Simulation summary

the reaction MoCp2Cl2* → Mo(cyclo[CCHCHCHCH])CpCl2* + H* on Mo(110) precovered with 3.4 C2H5 per nm² (1.75 nm² cell) was studied in harmonic transition-state theory on r2SCAN+rVV10//rev-vdW-DF2 (remark: the same calculation in rev-vdW-DF2 missed its lab check on clean surfaces' barriers; any barrier to entering the layer is left out; may be too fast, as any rise to the separated fragments isn't counted; further bonds break past the saddle), where its log10 of the reactive sticking probability at 300 °C, assuming no blocking by the layer equals 0.0.
Within PBEsol ΔSCF on r2SCAN+rVV10 geometries, an F atom (in F3S; bonded to S; F-S 1.56 Å; one of 2 alike) of reacted SF6 (split into F3S (on N), F (on N) and 2 × F (on Ga)) on clean GaN(10-10) slab (coverage 1.01 per nm²) (remark: not checked against measurements; other products may be lower; less sure, as electrons probably drifted into a level that the hole pulls down) is found to have a chemical shift ΔE<sub>b</sub> of the fluorine 1s binding energy relative to fluorine bonded to sulfur in SF<sub>6</sub> vapour of -2.71 eV.